First-principles data

Cs2HF (11-20) in R-3m, 4.3-Å-thick slab by HSE06@PBE → electron affinity 0.62 eV
InGaO3 in R32, neutral gallium antisite on the indium site, 40 atoms/cell by r2SCAN → theoretical widest gap near the Fermi level 2.247 eV, theoretical gap between filled and empty levels 2.247 eV; vs measured: undoped InGaO3 (β-Ga2O3 type, C2/m): band gap = 3.3 eV (approximate)
HfZrNbS6 in Cm, sheet, 1 layer by PBE+D3(BJ) → density of states within about 0.2 eV of the Fermi level 0.351 states/eV per atom
MoWTeS3 in P3m1 by rVV10 → density 6.857 g/cm³, mean distance to the nearest neighbour 2.499 Å, lattice constant a 3.301 Å, lattice constant c 12.92 Å, mean distance from Te to its 3 nearest neighbours 2.740 Å, mean distance from S to its 3 nearest neighbours 2.452 Å
Sr2FeO4 in I4/mmm, (001) surface, 18.7 Å film by PBE (remark: doubtful) → density of states within about 0.2 eV of the Fermi level 0.253 states/eV per atom, spin polarisation near the Fermi level -43.66 %
stishovite (silicon dioxide), (1 1 0)-oriented surface, 8.9-Å-thick slab by PBEsol → surface energy 1.44 J/m2; vs measured: SiO2 (amorphous): mean surface energy = 0.26 J/m² (296 K, total surface energy (enthalpy), heat of solution)
Al2Cu3 (0 0 1) in C2/m, 15.5-Å-thick slab by PBEsol → work function 4.47 eV
SnTaSe4 in C2/m, 2D sheet, 1-layer slab by PBE → work function 5.40 eV
2H-zinc sulphide (10-10), 13.1-Å-thick slab by SCAN (remark: doubtful: it includes the strain energy of another functional's geometry) → surface energy 0.52 J/m2
ordered Hf0.5Ti0.5Cl4 in P2, neutral chlorine vacancy defect (site 3 of 4), 30 atoms/cell by LDA → net spin moment of the cell 0.999 μB, largest spin moment on one atom 0.786 μB
Cu3ZnPd2 in P-3m1 by WC → theoretical band gap 0.00 eV
Al2In2P3As in R3m, neutral indium vacancy defect (next to 4 P), 32-site supercell, all Δμ = 0 relative to the elemental phases by PBE (remark: doubtful) → formation energy 3.89 eV
Hf3ZrC2N2 in I4/mmm by r2SCAN → lattice constant a 4.593 Å, lattice constant c 9.177 Å
GeSi2C2Sn in P3m1, neutral carbon vacancy defect (next to 1 Si), 24 atoms/cell by PBEsol → largest shift of a host atom 0.446 Å
BaHfSbBi in R3m, (11-20) surface, 4.4 Å film by PBE → surface energy 0.44 J/m2
ordered Ga0.25Al0.75N in P-43m, oxygen-for-nitrogen substitution, 1 out of 16 by PBEsol → lattice constant a 4.415 Å, mean distance from the doped site to its 4 nearest neighbours 1.984 Å, change in volume per atom 0.412 %
Ni4VZr (1 0 0) in C2/m, 11.7-Å-thick slab by PBEsol → theoretical band gap 0.00 eV
3R-niobium diselenide in R3m, 2D sheet, 2-layer by PBE+D3(BJ) → mean distance to the nearest neighbour 2.594 Å, height between the outermost atoms 9.615 Å, mean spacing of the layers 6.244 Å
HfTaSe4 in P2/m by r2SCAN+D3(BJ)-ATM → density of states within about 0.2 eV of the Fermi level 0.345 states/eV per atom
WGeSi in I4mm, Al substituting for Ge, 11.1% Al by r2SCAN (remark: doubtful: the average over energy may be far from the value at the Fermi level itself, and can even change the other way) → density of states within about 0.4 eV of the Fermi level 0.175 states/eV per atom
Sn3TiS7Se, 2D sheet by r2SCAN → ionization energy 6.81 eV
SnHf2SiO8 in P-1 by PBE → mean distance from Hf to its 6 nearest neighbours 2.160 Å
tin(IV) selenide (1 1 0) in I-42d, 8.9-Å-thick slab by PBE → mean distance to the nearest neighbour 2.498 Å, distance between the film's outermost nuclei 8.966 Å, shortest distance between two atoms 2.357 Å
In2PAs in R3m, (11-20) surface, 6.4 Å film by LDA → electron affinity 4.63 eV